DFT-r2SCAN gives a neutral missing P atom (v_P) in σ-Ni2P2O7 (simulation box of 44 atoms) (remark: not the ground state) a mean outward relaxation of the nearest neighbours around the defect of 0.210 angstrom and a largest host-atom relaxation distance of 0.359 angstrom.

DFT-r2SCAN gives neutral Sr on the Ti site (Sr_Ti) in Sr2TiPd3As4 (space group P-4m2) (simulation box of 40 atoms) a mean outward relaxation of the nearest neighbours around the defect of 0.292 angstrom and a largest host-atom relaxation distance of 0.295 angstrom.

DFT-r2SCAN gives a neutral missing Te atom (v_Te) in Sc2TeSe (space group R-3m) (simulation box of 28 atoms) a mean outward relaxation of the nearest neighbours around the defect of -0.079 angstrom and a largest host-atom relaxation distance of 0.092 angstrom.

DFT-r2SCAN gives a neutral missing Ba atom (v_Ba) in Ba3ZnO4 (space group R-3c) (simulation box of 32 atoms) a mean outward relaxation of the nearest neighbours around the defect of 0.230 angstrom and a largest host-atom relaxation distance of 0.315 angstrom.

DFT-r2SCAN gives a neutral missing S atom (v_S) (next to 3 La and 3 Y) in La3Y5S8 (space group R-3m) (simulation box of 32 atoms) a mean outward relaxation of the nearest neighbours around the defect of 0.020 angstrom and a largest host-atom relaxation distance of 0.034 angstrom.

DFT-r2SCAN predicts that a neutral missing Ti atom (v_Ti) in TiNi6Zn (space group P4/mmm) (simulation box of 32 atoms) has a mean outward relaxation of the nearest neighbours around the defect of -0.058 angstrom and a largest host-atom relaxation distance of 0.079 angstrom.

DFT-r2SCAN gives neutral Ta on the W site (Ta_W) in TaWMoSi6 (space group I4mm) (simulation box of 36 atoms) a mean outward relaxation of the nearest neighbours around the defect of 0.017 angstrom and a largest host-atom relaxation distance of 0.023 angstrom.

DFT-HSE06 predicts that a neutral Hg-on-Se antisite (site 3 of 4) in HgZn3S2Se2 (space group P3m1) (48-atom cell) has a mean outward relaxation of the nearest neighbours around the defect of 0.148 angstrom and a largest host-atom relaxation distance of 1.578 angstrom.

DFT-r2SCAN gives neutral Co on the vanadium site (Co_V) in V2Co2Au (space group P4/mbm) (simulation box of 30 atoms) (remark: doubtful) a mean outward relaxation of the nearest neighbours around the defect of 0.003 angstrom and a largest host-atom relaxation distance of 0.055 angstrom.

DFT-HSE06 predicts that neutral Hf on the Ti site (Hf_Ti) in Hf2TiN2O3 (space group Amm2) (simulation box of 48 atoms) has a mean outward relaxation of the nearest neighbours around the defect of 0.068 angstrom and a largest host-atom relaxation distance of 0.105 angstrom.

DFT-r2SCAN predicts that a neutral missing W atom (v_W) in Co2WSi3 (space group P-4m2) (simulation box of 24 atoms) has a mean outward relaxation of the nearest neighbours around the defect of 0.008 angstrom and a largest host-atom relaxation distance of 0.059 angstrom.

DFT-r2SCAN gives neutral Al on the Co site (Al_Co) (site 1 of 2) in Ti2IrRhCo2Al2 (space group P-4m2) (simulation box of 32 atoms) a mean outward relaxation of the nearest neighbours around the defect of 0.064 angstrom and a largest host-atom relaxation distance of 0.068 angstrom.

DFT-HSE06 gives a neutral V-on-In antisite (site 2 of 2) in VIn2AlO6 (space group R3) (40-atom cell) a mean outward relaxation of the nearest neighbours around the defect of -0.095 angstrom and a largest host-atom relaxation distance of 0.125 angstrom.

DFT-r2SCAN gives a neutral missing Mn atom (v_Mn) in Li2MnF5 (space group C2/c) (simulation box of 32 atoms) a mean outward relaxation of the nearest neighbours around the defect of 0.146 angstrom and a largest host-atom relaxation distance of 1.637 angstrom.

DFT-r2SCAN gives a neutral missing Sn atom (v_Sn) in AgSn4 (space group C2/m) (simulation box of 30 atoms) a mean outward relaxation of the nearest neighbours around the defect of -0.102 angstrom and a largest host-atom relaxation distance of 0.670 angstrom.

DFT-r2SCAN gives a neutral Rh vacancy (next to 2 Ir and 10 Rh) in IrRh7 (space group Fm-3m) (32-atom cell) a mean outward relaxation of the nearest neighbours around the defect of -0.017 angstrom and a largest host-atom relaxation distance of 0.024 angstrom.

DFT-r2SCAN gives a neutral missing La atom (v_La) (next to 3 As, 2 Bi and 1 Sb) in La4As2SbBi (space group P2/m) (simulation box of 32 atoms) a mean outward relaxation of the nearest neighbours around the defect of -0.002 angstrom and a largest host-atom relaxation distance of 0.261 angstrom.

DFT-r2SCAN predicts that a neutral missing In atom (v_In) (next to 2 P and 2 Sb) in In2PSb (space group Ima2) (simulation box of 32 atoms) has a mean outward relaxation of the nearest neighbours around the defect of -0.279 angstrom and a largest host-atom relaxation distance of 0.660 angstrom.

DFT-r2SCAN gives a neutral missing Co atom (v_Co) in Co2AgCu (space group I4/mmm) (simulation box of 36 atoms) a mean outward relaxation of the nearest neighbours around the defect of 0.005 angstrom and a largest host-atom relaxation distance of 0.094 angstrom.

DFT-r2SCAN gives a neutral missing P atom (v_P) (next to 4 Nb and 2 Ta) in TaNbAsP (space group Pc) (simulation box of 32 atoms) a mean outward relaxation of the nearest neighbours around the defect of 0.047 angstrom and a largest host-atom relaxation distance of 0.066 angstrom.

DFT-PBEsol predicts that a neutral missing Bi atom (v_Bi) in USbBi (space group P4/nmm) (simulation box of 24 atoms) has a mean outward relaxation of the nearest neighbours around the defect of -0.026 angstrom and a largest host-atom relaxation distance of 0.102 angstrom.

DFT-r2SCAN gives neutral Mo on the Ti site (Mo_Ti) in TiMo2TaSi4 (space group Pmm2) (simulation box of 32 atoms) a mean outward relaxation of the nearest neighbours around the defect of -0.011 angstrom and a largest host-atom relaxation distance of 0.053 angstrom.

DFT-r2SCAN predicts that a neutral missing Rb atom (v_Rb) in Rb2SiH5F (space group I4mm) (simulation box of 36 atoms) has a mean outward relaxation of the nearest neighbours around the defect of 0.109 angstrom and a largest host-atom relaxation distance of 0.197 angstrom.

DFT-r2SCAN gives a neutral Ni vacancy in TiPdNiAl (space group F-43m) (32-atom cell) a mean outward relaxation of the nearest neighbours around the defect of -0.009 angstrom and a largest host-atom relaxation distance of 0.033 angstrom.